DFT results

Ru(0001) (clean) vs. a-SiO2 (4.1 OH nm⁻²), initial uptake of bis(ethylcyclopentadienyl)ruthenium after the inhibitor 1,3-dimethylimidazol-2-ylidene (100 Pa; a full layer wherever it stays), precursor pressure of 10 Pa
functional: transition-state theory on rev-vdW-DF2//r2SCAN+rVV10 (no better than guessing on published processes)
remark: this method missed its lab check on sticking probabilities; first steps on ideal surfaces, not a film's selectivity; one patch of a glass that a learned potential made; the slab has a lower form; this approach missed its lab check on selectivity; uptake on Ru(0001) is rough; uptake on SiO2 is rough
log10 uptake rate on Ru(0001) minus log10 uptake rate on SiO2 at 250 °C: -6.0